Calculated properties

We ran DFT (PBE) on rhombohedral CrMn<sub>3</sub>O<sub>6</sub> in R3, rhombohedral and found that its net magnetic moment is 0.30 μB/atom.

When Fe2Te3 in P-31c is calculated with DFT (PBEsol), the net magnetic moment is 0.41 μB/atom.

When Ta2V2Rh3Pd9 in P-6m2 is calculated with DFT (PBE), the net magnetic moment is 0.09 μB/atom.

When tetragonal Sr<sub>2</sub>IrNiO<sub>6</sub> in I4/m, tetragonal is calculated with DFT (PBE), the net magnetic moment is 0.49 μB/atom.

When a two-dimensional (2D) nanosheet of CoBr<sub>2</sub> (+2.4% uniaxial strain along the shortest lattice vector) is calculated with optB88-vdW, the net magnetic moment is 0.98 μB/atom.

When tetragonal NiAs<sub>2</sub>O<sub>4</sub> in P4<sub>2</sub>/mbc, tetragonal is calculated with r2SCAN meta-GGA, the net magnetic moment is 0.29 μB/atom.

When orthorhombic Mo<sub>3</sub>CrB<sub>3</sub> in Cmcm, orthorhombic is calculated with DFT (PBE), the net magnetic moment is 0.00 μB/atom.

When monoclinic Sn<sub>2</sub>FeWO<sub>6</sub> in C2/m, monoclinic is calculated with r2SCAN meta-GGA, the net magnetic moment is 0.00 μB/atom.

When MnS2 in Pnma (-0.8% biaxial strain in the (001) plane) is calculated with DFT (PBEsol), the net magnetic moment is 0.00 μB/atom.

We ran HSE06 hybrid DFT on a free-standing 2D crystal of NiPO3 (constrained to the TiPO3 lattice) and found that its net magnetic moment is 0.40 μB/atom.

We ran rVV10 on MoReTe4 in P-6m2 and found that its net magnetic moment is 0.08 μB/atom.

When orthorhombic Sb<sub>2</sub>Fe<sub>2</sub>Ga<sub>2</sub>O<sub>9</sub> in Pbam, orthorhombic is calculated with PBE+U, the net magnetic moment is 0.00 μB/atom.